DFT results

CdScS2 (space group R-3m), in the MgScS2 lattice
functional: AM05
DOS near EF (about ±0.2 eV): 0.592 states/eV per atom
mean carrier speed at the Fermi energy: 2.978 10⁵ m/s

Ti2VCN2 (space group Cm)
functional: LDA
DOS near EF (about ±0.2 eV): 0.804 states/eV per atom
largest single-site spin moment (m_max): 0.000 Bohr magnetons

Pt4GaGe (space group P4/mmm)
functional: WC
DOS near EF (about ±0.2 eV): 0.169 states/eV per atom

SrNi2Si2 (space group I4/mmm)
functional: WC
DOS near EF (about ±0.2 eV): 0.595 states/eV per atom

V3Ag (space group Cmmm)
functional: SCAN
DOS near EF (about ±0.2 eV): 1.043 states/eV per atom
mean carrier speed at the Fermi energy: 2.900 10⁵ m/s

Ta7Mo (space group Cmmm)
functional: optPBE-vdW
DOS near EF (about ±0.2 eV): 1.229 states/eV per atom

Si3C (space group C2/m), (001) in-plane biaxial strain of +1.5%, no out-of-plane cell relaxation
functional: r²SCAN
DOS near EF (about ±0.2 eV): 0.178 states/eV per atom

TiW2NbSi4 (space group Pmm2)
functional: MS1
DOS near EF (about ±0.2 eV): 0.447 states/eV per atom